{"formula": "AlN (P63mc) with O on 2.78% of the N sites (1.3×10²¹ cm⁻³)", "case": "periodic array of neutral dopants, at the undoped r2SCAN lattice, no spin-orbit coupling", "xc": "LAK on r2SCAN geometries", "remark": "the same calculation in HSE06 missed its lab check; the sampled k-points may miss some valleys", "optical gap widening in a charged cell of the undoped host with as many extra electrons and a uniform positive background [eV]": 0.908, "m*_opt (undoped host + jellium, same electron concentration) [m0]": 0.499, "unscreened plasma energy E_p of the undoped host with an equal conduction-electron density on a uniform positive background [eV]": 1.92}
{"formula": "Ge dangling bond with mixed back-bonding (two Si, one Ge) near SiO2-covered relaxed Si0.25Ge0.75(001)", "case": "0.9 Å into the Si0.25Ge0.75 from interface 1, total charge 0, reaction: Ge-H + H′2 → Ge-H′ + HH′", "xc": "r2SCAN", "remark": "one path at one site in one model; the products have a lower arrangement; the same calculation in HSE06 missed its lab check", "reverse reaction barrier [eV]": 2.27, "energy change of the reaction (products minus reactants) [eV]": 0.72}